DFT results

BaMg2TeS2 in #71 | HSE06 | mean atomic volume: 26.2 A^3/atom
Sr2AuIn6 in P-3m1 | HSE12s | near-Fermi-level density of states (DOS, window half-width ≈ 0.4 eV): 0.460 states/eV per atom